DFT results

[DD-PBE0] low-density amorphous InGaZnO4 (4.75 g/cm³) with one O atom replaced by Cl, mean over sites (remark: a learned potential made the glass; not checked against measurements; the sites that gave a value needn't be typical): Fermi level, counted upwards from the conduction band minimum, at which the ion takes two electrons and parts into a neutral O vacancy and a distant ion (charge +1) = -0.59 eV
[r2SCAN meta-GGA] amorphous indium gallium oxide (1:1 In:Ga) with one O replaced by F, at an O site originally bonded to Ga at 2.02 Å, In at 2.09 Å, In at 2.17 Å, In at 2.33 Å (remark: a learned potential made the glass; not checked against measurements; one site in one model): Fermi level, counted upwards from the conduction band minimum, at which the ion takes two electrons and parts into a neutral O vacancy and a distant ion (charge +1) = 0.37 eV
[r2SCAN meta-GGA] amorphous indium gallium oxide (3:1 In:Ga) with one O replaced by Cl, at an O site originally bonded to Ga at 1.84 Å, Ga at 1.88 Å, In at 2.18 Å (remark: a learned potential made the glass; not checked against measurements; one site in one model): Fermi level, counted upwards from the conduction band minimum, at which the ion takes two electrons and parts into a neutral O vacancy and a distant ion (charge +1) = 0.93 eV
[HISS] Cl occupying the oxygen site in amorphous 3:2:1 In-Ga-Zn oxide, at an O site originally bonded to Ga at 1.97 Å, In at 2.12 Å, In at 2.19 Å, In at 2.22 Å (remark: a learned potential made the glass; not checked against measurements; one site in one model): Fermi level, counted upwards from the conduction band minimum, at which the ion takes two electrons and parts into a neutral O vacancy and a distant ion (charge +1) = -0.03 eV
[HISS] amorphous indium zinc oxide (1:2 In:Zn) with one O replaced by F, at an O site originally bonded to Zn at 1.95 Å, In at 2.15 Å, In at 2.23 Å, Zn at 2.46 Å, In at 2.48 Å (remark: a learned potential made the glass; not checked against measurements; one site in one model): Fermi level, counted upwards from the conduction band minimum, at which the ion takes two electrons and parts into a neutral O vacancy and a distant ion (charge +1) = 1.01 eV
[HSE06 hybrid DFT] F on O's site in amorphous In-Ga-Zn oxide (In:Ga:Zn = 2:1:2), at an O site originally bonded to Ga at 1.80 Å, Zn at 1.96 Å, In at 2.10 Å (remark: a learned potential made the glass; not checked against measurements; one site in one model): Fermi level, counted upwards from the conduction band minimum, at which the ion takes two electrons and parts into a neutral O vacancy and a distant ion (charge +1) = 0.28 eV
[HSE06 (relaxed in HSE06)] amorphous indium zinc oxide (2:1 In:Zn) with one O replaced by F, mean over sites (remark: a learned potential made the glass; not checked against measurements; the sites that gave a value needn't be typical; some of the neutral vacancies are shallow in r2SCAN, and may ionise in a larger cell): Fermi level, counted upwards from the conduction band minimum, at which the ion takes two electrons and parts into a neutral O vacancy and a distant ion (charge +1) = 0.83 eV
[r2SCAN meta-GGA] Cl occupying the oxygen site in amorphous 3:1:1 In-Ga-Zn oxide, at an O site originally bonded to Zn at 1.96 Å, Zn at 2.06 Å, In at 2.08 Å, Zn at 2.14 Å (remark: a learned potential made the glass; not checked against measurements; one site in one model): Fermi level, counted upwards from the conduction band minimum, at which the ion takes two electrons and parts into a neutral O vacancy and a distant ion (charge +1) = 0.90 eV
[HSE06 (relaxed in HSE06)] Cl on O's site in amorphous Ga-Zn oxide (Ga:Zn = 1:1), at an O site originally bonded to Ga at 1.92 Å, Ga at 1.96 Å, Zn at 2.00 Å, Zn at 2.21 Å (remark: a learned potential made the glass; not checked against measurements; one site in one model): Fermi level, counted upwards from the conduction band minimum, at which the ion takes two electrons and parts into a neutral O vacancy and a distant ion (charge +1) = 0.69 eV
[HSE06 hybrid DFT] F occupying the oxygen site in amorphous 2:3:1 In-Ga-Zn oxide, at an O site originally bonded to Ga at 1.87 Å, In at 2.12 Å, In at 2.14 Å (remark: a learned potential made the glass; not checked against measurements; one site in one model): Fermi level, counted upwards from the conduction band minimum, at which the ion takes two electrons and parts into a neutral O vacancy and a distant ion (charge +1) = 0.33 eV
[HSE06 hybrid DFT] Cl occupying the oxygen site in amorphous 1:1:2 In-Ga-Zn oxide, at an O site originally bonded to Zn at 1.98 Å, In at 2.11 Å, Zn at 2.13 Å, In at 2.21 Å (remark: a learned potential made the glass; not checked against measurements; one site in one model; includes a lasting rearrangement of the glass): Fermi level, counted upwards from the conduction band minimum, at which the ion takes two electrons and parts into a neutral O vacancy and a distant ion (charge +1) = 0.50 eV
[r2SCAN meta-GGA] amorphous gallium zinc oxide (1:5 Ga:Zn) with one O replaced by Cl, at an O site originally bonded to Ga at 1.82 Å, Ga at 1.84 Å, Zn at 1.98 Å (remark: a learned potential made the glass; not checked against measurements; one site in one model): Fermi level, counted upwards from the conduction band minimum, at which the ion takes two electrons and parts into a neutral O vacancy and a distant ion (charge +1) = 0.20 eV
[r2SCAN meta-GGA] Cl on O's site in amorphous In-Ga-Zn oxide (In:Ga:Zn = 2:1:1), at an O site originally bonded to In at 2.10 Å, In at 2.17 Å, In at 2.19 Å, In at 2.38 Å (remark: a learned potential made the glass; not checked against measurements; one site in one model; may include the glass's own relaxation): Fermi level, counted upwards from the conduction band minimum, at which the ion takes two electrons and parts into a neutral O vacancy and a distant ion (charge +1) = 0.96 eV
[HSE06 hybrid DFT] amorphous indium gallium oxide (2:1 In:Ga) with one O replaced by Cl, at an O site originally bonded to Ga at 1.86 Å, Ga at 1.94 Å, In at 2.26 Å (remark: a learned potential made the glass; not checked against measurements; one site in one model; includes a lasting rearrangement of the glass): Fermi level, counted upwards from the conduction band minimum, at which the ion takes two electrons and parts into a neutral O vacancy and a distant ion (charge +1) = 1.21 eV
[HSE06 (relaxed in HSE06)] Cl on O's site in amorphous In-Ga-Zn oxide (In:Ga:Zn = 1:3:2), at an O site originally bonded to Ga at 1.79 Å, Zn at 1.94 Å, Zn at 2.10 Å, In at 2.41 Å (remark: a learned potential made the glass; not checked against measurements; one site in one model; includes a lasting rearrangement of the glass): Fermi level, counted upwards from the conduction band minimum, at which the ion takes two electrons and parts into a neutral O vacancy and a distant ion (charge +1) = -0.35 eV
[HISS] one F atom replacing one O atom in a-Ga2O3, at an O site originally bonded to Ga at 1.83 Å, Ga at 1.93 Å, Ga at 1.95 Å (remark: a learned potential made the glass; not checked against measurements; one site in one model): Fermi level, counted upwards from the conduction band minimum, at which the ion takes two electrons and parts into a neutral O vacancy and a distant ion (charge +1) = -0.15 eV
[HSE06 (relaxed in HSE06)] F occupying the oxygen site in amorphous 5:1:3 In-Ga-Zn oxide, at an O site originally bonded to Ga at 1.79 Å, Zn at 1.88 Å, In at 2.10 Å (remark: a learned potential made the glass; not checked against measurements; one site in one model): Fermi level, counted upwards from the conduction band minimum, at which the ion takes two electrons and parts into a neutral O vacancy and a distant ion (charge +1) = 0.64 eV
[r2SCAN meta-GGA] F on O's site in amorphous In-Ga-Zn oxide (In:Ga:Zn = 1:4:1), mean over sites (remark: a learned potential made the glass; not checked against measurements; some of the neutral vacancies are shallow in r2SCAN, and may ionise in a larger cell): Fermi level, counted upwards from the conduction band minimum, at which the ion takes two electrons and parts into a neutral O vacancy and a distant ion (charge +1) = 0.51 eV
[HSE06 hybrid DFT] F occupying the oxygen site in amorphous 3:1:2 In-Ga-Zn oxide, at an O site originally bonded to Ga at 1.85 Å, Zn at 2.02 Å, Zn at 2.05 Å, In at 2.11 Å (remark: a learned potential made the glass; not checked against measurements; one site in one model): Fermi level, counted upwards from the conduction band minimum, at which the ion takes two electrons and parts into a neutral O vacancy and a distant ion (charge +1) = 0.58 eV
[HISS] F on O's site in amorphous Ga-Zn oxide (Ga:Zn = 5:1), at an O site originally bonded to Ga at 1.84 Å, Ga at 1.86 Å, Zn at 2.03 Å (remark: a learned potential made the glass; not checked against measurements; one site in one model; it settled at another place or with other bonds): Fermi level, counted upwards from the conduction band minimum, at which the ion takes two electrons and parts into a neutral O vacancy and a distant ion (charge +1) = -0.43 eV
[DD-PBE0] amorphous indium gallium oxide (1:5 In:Ga) with one O replaced by F, at an O site originally bonded to Ga at 1.83 Å, Ga at 1.85 Å, In at 2.13 Å (remark: a learned potential made the glass; not checked against measurements; one site in one model): Fermi level, counted upwards from the conduction band minimum, at which the ion takes two electrons and parts into a neutral O vacancy and a distant ion (charge +1) = -0.17 eV
[HSE06 hybrid DFT] amorphous indium gallium oxide (1:2 In:Ga) with one O replaced by Cl, at an O site originally bonded to Ga at 1.87 Å, Ga at 1.88 Å, Ga at 2.04 Å (remark: a learned potential made the glass; not checked against measurements; one site in one model): Fermi level, counted upwards from the conduction band minimum, at which the ion takes two electrons and parts into a neutral O vacancy and a distant ion (charge +1) = 0.59 eV